Calculated properties

Within optB88-vdW, Sc2STe2 (space group R-3m) (remark: doubtful: it includes the strain energy of another functional's geometry) is found to have a formation energy of -1.55 eV/atom.